Compound & Symmetry & System & Method & Remark & Result & experimental value \\
\hline
Au$_{2}$Ti & I4/mmm & (001) slab, d$_{slab}$ = 4.2 Å & GGA-PBEsol & - & average nearest-neighbor distance 2.794 angstrom; extent of the slab's atomic coordinates along the surface normal 2.815 angstrom; closest atom–atom distance 2.794 angstrom & - \\
WTaS$_{2}$Se$_{2}$ & P3m1 & - & rVV10 & - & density of states within about 0.4 eV of the Fermi energy 0.381 states/eV per atom & - \\
GeSiO$_{4}$ & Cmmm & (010) slab, d$_{slab}$ = 15.3 Å & PBEsol+D3(BJ) & doubtful: it includes the strain energy of another functional's geometry & γ$_{surf}$ 1.64 J/m² & - \\
InGaSeTe & P3m1 & sheet, 3 layers & LDA & doubtful & E$_{vac}$ − E$_{CBM}$ 4.86 eV & - \\
TiSiC2 & P63mc & (11-20) surface, 6.4 Å film & optB88-vdW & - & E$_{vac}$ − E$_{CBM}$ 3.71 eV & - \\
InPd$_{2}$La & P6$_{3}$/mmc & - & GGA-PBE & - & calculated bandgap 0.00 eV & - \\
rutile germanium oxide & - & (101) slab, d$_{slab}$ = 4.8 Å & LDA & - & calculated bandgap 3.30 eV & bulk GeO2 (rutile, P42/mnm): band gap = 4.68 eV \\
Cu2O & Pn-3m & (111) surface, 9.8 Å film & GGA-PBEsol & - & calculated bandgap 0.55 eV & bulk Cu2O (cuprite, Pn-3m): band gap = 2.1 eV \\